DFT results

Q: What does r2SCAN give for the (001) face of PtSc₂Si in Amm2 (remark: on the first side of (001), S next to Sc, H to Sc and Si)?
A: The r2SCAN activation energy for dissociation of adsorbed H₂S is 0.06 eV, the r²SCAN co-adsorption energy of adjacent H₂S fragments is -1.66 eV and the r2SCAN saddle-point energy for H₂S dissociation is -0.56 eV.